{"compound": "NaTi6Mn2O13", "space_group": "No. 148", "method": "PBE+U", "maximum site-projected spin moment [μ_B]": 4.560}
{"compound": "VSSe", "system": "2D sheet, with the lattice vectors of MoSSe", "method": "r²SCAN", "maximum site-projected spin moment [μ_B]": 1.079}
{"compound": "TaZrTi2O8", "space_group": "No. 35", "method": "r²SCAN", "maximum site-projected spin moment [μ_B]": 0.526}
{"compound": "CoZn2V2O8", "space_group": "No. 15", "method": "r²SCAN", "maximum site-projected spin moment [μ_B]": 2.650}
{"compound": "FeCoF4", "space_group": "No. 65", "method": "GGA-PBE", "maximum site-projected spin moment [μ_B]": 3.468}
{"compound": "NaLa2FeO6", "space_group": "R-3", "method": "PBE0", "maximum site-projected spin moment [μ_B]": 2.671}
{"compound": "Ni4TiSiO8", "space_group": "No. 216", "system": "with the lattice vectors of Ni4TiGeO8", "method": "HSE", "maximum site-projected spin moment [μ_B]": 1.700}
{"compound": "CoAu2O4", "space_group": "No. 62", "method": "PBE+U", "maximum site-projected spin moment [μ_B]": 2.670}
{"compound": "Cr2Sn2O7", "space_group": "No. 141", "method": "r²SCAN", "maximum site-projected spin moment [μ_B]": 3.040}
{"compound": "Cs4Fe3HgF12", "space_group": "No. 166", "method": "PBE+U", "maximum site-projected spin moment [μ_B]": 4.370}
{"compound": "RbTlNiO2", "space_group": "No. 66", "method": "PBE+U", "maximum site-projected spin moment [μ_B]": 1.780}
{"compound": "vanadium disulfide", "system": "2D sheet, with the lattice vectors of WS2", "method": "LDA", "maximum site-projected spin moment [μ_B]": 0.000}
{"compound": "ZrMnFe", "space_group": "No. 8", "method": "GGA-PBE", "maximum site-projected spin moment [μ_B]": 1.730}
{"compound": "LiCr3O8", "space_group": "Pnnm", "system": "spins ferromagnetic", "method": "AM05", "maximum site-projected spin moment [μ_B]": 2.568}
{"compound": "TiTa2Pd5Ni4", "space_group": "I4/mmm", "method": "GGA-PBE", "maximum site-projected spin moment [μ_B]": 0.000}
{"compound": "gadolinium oxybromide", "space_group": "No. 129", "system": "biaxially strained by -2% in the (001) plane", "method": "PBE+D3(BJ)", "maximum site-projected spin moment [μ_B]": 6.769, "energy relative to the unstrained structure [meV per atom]": 6.785, "mean in-plane normal stress in the tension-positive convention [GPa]": -2.813}